Within RPBE on rescaled rev-vdW-DF2 geometries, substitutional Mg replacing one Si atom at a depth of 0.6 Å beneath the Si-terminated hexagonal MoSi$_{2}$(10-11) surface (remark: the same calculation in rev-vdW-DF2 missed its lab check on pure metals) is found to have a substitution energy E$_{sub}$ (Mg on the Si site, elemental solid reference states) of 0.07 eV and an E$_{seg}$ (vs. equivalent site 4.5 Å deep, negative when this site is preferred) of -1.30 eV.
Ga in place of one Ni atom 1.6 Å below the Ni/Si-terminated NiSi(010) surface (axes b < a < c) was studied in RPBE on rescaled rev-vdW-DF2 geometries (remark: the same calculation in rev-vdW-DF2 missed its lab check on pure metals; metastable, as a structure with a displaced host atom lies lower), where its formation energy of substitutional Ga on the Ni site relative to GaH$_{3}$(g) − 3/2 H$_{2}$(g) and ferromagnetic Ni(s) equals 0.75 eV and its E$_{seg}$ (vs. equivalent site 5.0 Å deep, negative when this site is preferred) equals -0.47 eV.
Within r²SCAN+rVV10 on rescaled rev-vdW-DF2 geometries, a single substitutional Rh impurity in the surface plane of Ru(0001) (remark: the same calculation in rev-vdW-DF2 missed its lab check on pure metals) is found to have a substitution energy E$_{sub}$ (Rh on the Ru site, elemental solid reference states) of -0.26 eV and an E$_{seg}$ (vs. equivalent site 4.2 Å deep, negative when this site is preferred) of -0.22 eV.
Ti in place of one Mo atom in the top plane of the Mo(111) surface was studied in RPBE on rescaled rev-vdW-DF2 geometries (remark: the same calculation in rev-vdW-DF2 missed its lab check on pure metals), where its substitution energy E$_{sub}$ (Ti on the Mo site, elemental solid reference states) equals -0.72 eV and its E$_{seg}$ (vs. equivalent site 5.2 Å deep, negative when this site is preferred) equals -0.20 eV.
Within RPBE on rescaled rev-vdW-DF2 geometries, Rh in place of one Si atom 5.0 Å below the Si/Ti-terminated TiSi(210) surface (axes b < c < a) (remark: the same calculation in rev-vdW-DF2 missed its lab check on pure metals) is found to have a substitution energy E$_{sub}$ (Rh on the Si site, elemental solid reference states) of 0.85 eV.